DFT results

formula; space group; system; theory; remark; net spin magnetization integrated over the cell [μB]; maximum local spin moment [μB]
YSc2InN4; Pmmm; nitrogen-site carbon (CN) (next to 2 In, 2 Sc and 2 Y), 1 out of 16; DFT-PBEsol; doubtful: the moment doesn't fit the electron count, so bands are partly filled on this k-mesh; 0.606; 0.173
Al4TeSeS2; P3m1; aluminum-site tin (SnAl) (site 3 of 4), 1 out of 16; DFT-HSE06; doubtful; 0.500; 0.037
AlPb2TaO6; Pmm2; oxygen-site fluorine (FO) (site 4 of 5), x_F = 8.33%; AM05; doubtful; 0.125; 0.049
SnO2; -; oxygen-site phosphorus (PO) in a sheet, x_P = 12.5%; DFT-PBEsol; -; 1; 0.294